| Crystal | Space group | Theory | Total magnetic moment per atom [μB/atom] |
|---|---|---|---|
| HfTi2Ir | Immm | DFT (r2SCAN) | 0.00 |
| LiAcPuO$_5$ | C2/c | r2SCAN+U | 0.00 |
| Mn$_2$PtTe$_6$ | P-31m | r2SCAN+rVV10 | 0.72 |
| Rb$_2$CrBrCl$_3$ | Aea2 | r2SCAN+U+rVV10 | 0.57 |
| ScHfZnIn | P4mm | DFT (r2SCAN) | 0.06 |
| AgCuSbO4 | Imma | r2SCAN+U | 0.14 |
| Y5ScZn4 | Pmmm | DFT (r2SCAN) | 0.05 |
| SrPuO$_2$Cl | P2$_1$/m | DFT (r2SCAN) | 1.00 |